Simulation summary

Calculations on Cr1 Cu2 Ga2 Zn1 (#123) with DFT (r2SCAN) yield a magnetic moment of 0.00 μB per atom.